First-principles data

formula & symmetry & method & remark & E_mix (ref. KLaS2 and CsLaS2, both R-3m) [meV atom⁻¹] \\
\hline
monoclinic La3K2CsS6 & C2/m & B3LYP & doubtful: it includes the strain energy of another functional's geometry & 15.19 \\